DFT results

rev-vdW-DF2 run on hexafluorobutadiene adsorbed on bare Pt(111), coverage 0.94 per nm², intact (remark: the same calculation in r2SCAN+rVV10 missed its lab check) finished: electronic adsorption energy ΔE_ads, exothermic negative = -2.86 eV
vdW-DF2 run on CF4 adsorbed at the bare (110) facet of NiAl, intact molecule, surface coverage 1.08 nm^-2 (remark: the same calculation in r2SCAN+rVV10 missed its lab check) finished: electronic adsorption energy ΔE_ads, exothermic negative = -0.16 eV
RPBE//rev-vdW-DF2 run on Al(CH3CH(CH2)CH3)I2 adsorbed on Al-terminated Al3Ta(110) (remark: the same calculation in rev-vdW-DF2 missed its lab check) finished: adsorbate binding energy (negative = attractive) = -0.97 eV, ΔE_form (ref. Al(s), CH4(g), HI(g), H2(g)) = 0.26 eV
optB88-vdW//rev-vdW-DF2 run on SiF3I adsorbed on Si-terminated TaSi2(10-12) (remark: the same calculation in rev-vdW-DF2 missed its lab check) finished: adsorbate binding energy (negative = attractive) = -0.44 eV, formation energy ΔE_f with respect to gaseous HF, SiH4, HI and H2 = -5.03 eV